Q: What does DD-RSH-CAM give for the P interstitial in silicon (Si) (remark: a lower state may be missing; this method missed its lab check)?
A: The maximum stable charge state is 1 e and the lowest thermodynamically stable charge state is -1 e.

Task: estimate the HSE06 on r2SCAN geometries result for a Zn atom (bonded to 5 O; 2.40 Å from the defect) at interstitial H (charge -1; as a hydroxyl; nearest metals Zn at 2.4 Å, Zn at 2.5 Å, Ga at 2.5 Å, Ga at 2.5 Å and In at 2.8 Å) in amorphous InGaZnO4 (remark: such values missed their lab check; a learned potential made the glass; metals trap two of the electrons, and in HSE06 such forms are almost never as stable as charge +1).
Answer: ⁶⁷Zn NQCC (C_Q) 15.6 MHz